We ran r2SCAN+rVV10 on Magnéli phase V5O9 (10-1) and found that its WF is 4.9 eV.
When monoclinic BiAl(BO3)2 in C2 is calculated with r²SCAN, the crystal density is 4.35 g/cm³, the energy above the lowest-energy combination of other phases is 26 meV per atom and the atomisation energy per atom is 5.99 eV per atom.
We ran r²SCAN on rhombohedral Fe12As5 in R32 and found that its net spin moment is 1.7 μ_B/atom.
We ran r²SCAN on tetragonal CaY2O2 in I4/mmm and found that its bulk modulus K is 43 GPa.
We ran r2SCAN with spin-orbit coupling, self-consistent on cementite (triiron carbide) in Pnma and found that its K (self-consistent r2SCAN+SOC) is 0.30 MJ/m³ and its MAE per magnetic atom (r2SCAN, self-consistent) is 0.0241 meV.
When anti-Ruddlesden–Popper Ba4As2O (101) is calculated with r2SCAN+rVV10, the surface formation energy is 0.6 J/m².
When tetragonal Ga2GeS in I-42d is calculated with r²SCAN, the volume is 22 Å3/atom.
When orthorhombic barium digermanate in Cmce is calculated with r2SCAN+rVV10, the shear modulus μ is 67 GPa and the Young's modulus of elasticity is 171 GPa.